Calculated properties

Task: estimate the harmonic transition-state theory on optB88-vdW//rev-vdW-DF2 result for bond cleavage in O3* yielding O2* and O* on the (0001) facet of Ru after preadsorption of 1.3 C5H4Et per nm² (1.59 nm² surface supercell) (remark: the same calculation in rev-vdW-DF2 missed its lab check on clean surfaces' barriers; an adsorbed state may be short-lived; only a state on top of the layer, and a chemisorbed one may have been missed; no saddle, as the path falls straight to the products; may be too fast, as any rise to the separated fragments isn't counted; a reactant or product has no intact minimum; further bonds break past the saddle).
Answer: log10 of the reverse reaction rate per site in s⁻¹ at unit coverages and 300 °C 2.8

Task: estimate the HSE06 result for C on O's site next to interstitial F in alpha-quartz SiO2 [P3221] (in its lowest form at each charge) (remark: not checked against measurements).
Answer: lowest principal value of the defect elastic dipole, q = -1, Fermi energy at the valence-band maximum (expansion positive) 0.6 eV, intermediate principal value of the elastic dipole tensor (positive = expansive) for charge state -1, Fermi level at the VBM 2.0 eV and maximum eigenvalue of the elastic dipole tensor Pij for q = -1 and EF = E_VBM (positive = expansive) 8.8 eV

Task: estimate the ωB97M-V//ωB97X-D3(BJ) result for gaseous LaH(NH2) (name: amidohydridolanthanum) (remark: not checked against measurements).
Answer: adiabatic ionization potential 5.09 eV

Q: What does harmonic transition-state theory on RPBE//rev-vdW-DF2 give for the reaction SiH2Cl2* → SiH2Cl* + Cl* on Ni/Si-terminated NiSi(111) precovered with 1.9 acac per nm² (1.54 nm² cell, acac: acetylacetonate) (remark: the reactant is unbound in this method, so this means little)?
A: The log10 kf(200 °C) in s⁻¹ is 10.3, the log10 kf(300 °C) in s⁻¹ is 10.6 and the log10 kf(400 °C) in s⁻¹ is 10.8.